Calculated properties

Crystal, Space group, System, Method, Remark, Result
TiCo3, -, "(0001) film, about 8 Å thick, with Mn for the outermost Ti", PBEsol+DMFT, -, long-time d-shell moment in the paramagnet (maximum over sites) 3.004 μB; instantaneous d-shell moment (maximum over sites) 3.336 μB
Mg8Bi, I4/mmm, "neutral bismuth-site vacancy (V_Bi), 72 atoms/cell", r2SCAN, -, electronic DOS in a window of about ±0.4 eV centered on the Fermi energy 0.386 states/eV per atom
BaZnS2O8, P-3, "neutral S vacancy, 36-atom cell, from the pure elements", SevenNet-0 (machine-learned potential), -, formation energy 13.4 eV
PtAu4, I4/m, "(1 0 1)-oriented surface, film thickness 6.9 Å", r2SCAN+SOC, -, vacuum work function 5.3 eV
Ti4Ta3NbC8, P-1, "neutral antisite niobium on the tantalum sublattice (Nb_Ta) (site 1 of 2), 32 atoms/cell", BEEF-vdW, -, electronic DOS in a window of about ±0.4 eV centered on the Fermi energy 0.311 states/eV per atom
Au4Al, P213, "(0 0 1)-oriented surface, film thickness 13.8 Å", r2SCAN+SOC, doubtful: it includes the strain energy of another functional's geometry, surface energy σ 1.1 J/m2
half-Heusler YbPdBi, -, -, PBEsol, -, electronic DOS in a window of about ±0.2 eV centered on the Fermi energy 6.036 states/eV per atom; mean carrier speed at the Fermi energy 0.522 10⁵ m/s
BaYIn2, P4/mmm, "calcium substituting for barium (Ca_Ba), substitution level 1/8", r2SCAN, -, lattice parameter a 3.970 Å; unit-cell edge length c 8.006 Å; average nearest-neighbor distance at the 14-coordinate dopant site 3.758 Å; per-atom volume change ΔV/V0 -1.493 %
Mn2SnS6, C2/m, -, r2SCAN+rVV10, -, net magnetic moment μ 0.7 Bohr magnetons per atom
SrZrPI, R3m, "(11-20)-oriented surface, film thickness 4.0 Å", r2SCAN, -, EA 2.5 eV
La3In2, Immm, "(010) surface, 11.1 Å film", HSE06, -, electronic DOS in a window of about ±0.2 eV centered on the Fermi energy 0.721 states/eV per atom
Zr4RhCo, I422, "neutral B interstitial, 24-atom cell, from the pure elements", HSE06, doubtful: it includes the strain energy of another functional's geometry, formation energy -0.4 eV